DFT results

DFT (PBEsol) gives NbWAl6 (space group P4/mmm, No. 123) (external pressure of 8 GPa) (remark: without LO-TO splitting) an ω_max(Γ) of 402 cm^-1.
DFT (LDA) predicts that TaNbP2 (space group P-6m2) has an electronic DOS in a window of about ±0.2 eV centered on the Fermi energy of 0.179 states/eV per atom and a mean Fermi speed of 3.599 10⁵ m/s.
PET-MAD-S 1.6 (machine-learned potential) gives KLaTi2O6 (space group P4/mmm, No. 123) an energy relative to the Pmm2 ordering of 15.45 meV/atom.
MACE-MPA-0 (machine-learned potential) predicts that AgCuAl2S4 (space group I-4, No. 82) has a formation enthalpy of -0.78 eV atom⁻¹.
DFT (PBEsol) predicts that GaAlAsSb (space group R3m, No. 160) has a formation enthalpy of -0.21 eV atom⁻¹.
PBE+D3(BJ) predicts that VSSe (space group P-6m2, No. 187) has a calculated density of 5.062 g cm⁻³, a nearest-neighbor distance averaged over all atoms of 2.409 Å, a lattice parameter a of 3.210 Å, a lattice parameter c of 11.91 Å and a ⟨d⟩ from the V site to its 6 NNs of 2.409 Å.
DFT (PBE) gives Na3As-type rubidium arsenide (space group P63/mmc, No. 194) (+2% biaxial strain parallel to (0001), zero out-of-plane strain) a strain energy of 2.856 meV/atom and an average in-plane stress (tensile positive) of 0.482 GPa.
PET-OMat-S (machine-learned potential) predicts that FeCoB (space group Amm2, No. 38) (+3% strain along the [100] axis, no transverse cell relaxation) has a strain energy of 9.542 meV/atom and an axial stress under uniaxial loading (tensile positive) of 11.02 GPa.